First-principles data

crystal, space group, method, remark, result
Fe2Pd3Pt3, Fmmm, PBEsol, not the ground state, calculated density 14.91 g/cm³; mean nearest-neighbor separation 2.710 Å; unit-cell parameter a 7.651 Å; lattice parameter b 7.681 Å; c 7.702 Å; average distance from Pd to its 12 nearest neighbors 2.715 Å
Ba4SrAu2O8, I4/mmm, HSE06, -, calculated density 7.550 g/cm³; mean nearest-neighbor separation 2.256 Å; unit-cell parameter a 8.556 Å; c 6.964 Å; average distance from Ba to its 8 nearest neighbors 2.781 Å; average distance from Sr to its 8 nearest neighbors 2.772 Å